First-principles data

bare Ru(0001) versus methylated amorphous SiO2 (SiOCH model) with 2.8 Si-CH3 per nm² and 1.4 OH per nm², initial uptake of bis(2,4-dimethylpentadienyl)ruthenium with no inhibitor, gas-phase precursor at a pressure of 10 Pa by transition-state theory on optB88-vdW//r²SCAN+rVV10 (no better than guessing on published processes) (remark: r2SCAN+rVV10 missed its lab check on sticking probabilities; first steps on ideal surfaces, not a film's selectivity; one patch of a glass that a learned potential made; the slab may have a lower form; this approach missed its lab check on selectivity; uptake on Ru(0001) may be too high; uptake on SiOCH may be too low) -> log10 of the ratio of the uptake rate on Ru(0001) to that on SiOCH at 150 °C 7.7, log10 of the ratio of the uptake rate on Ru(0001) to that on SiOCH at 250 °C 7.0, log10 of the ratio of the uptake rate on Ru(0001) to that on SiOCH at 350 °C 6.6
Ti-substituted Pca2₁ HfO2, 6.25% of cation sites, -3% biaxially strained (001) film, disorder represented by a single Hf30Ti2O64 SQS, concerted polarization flip, polar and spacer layers exchanging roles by DFT (PBEsol) (remark: the same calculation in r2SCAN+rVV10 missed its lab check; real films switch at far lower fields) -> forward intrinsic coercive field (maximum-slope estimate from the switching path) 20.4 MV/cm, ideal coercive field from the steepest point of the switching energy profile, backward 20.4 MV/cm